Compound; Space group; Functional; Volume per atom [Å3/atom]
rhombohedral Na₃Cr₄O₈; R3̄m; PBE; 11
monoclinic Mn₃FeC₂; Pm; r2SCAN; 10
tetragonal Sr₂GaOsO₆; P4/mmm; r2SCAN; 12
monoclinic Li₂MgMn₃N₃; P2₁/m; r2SCAN; 11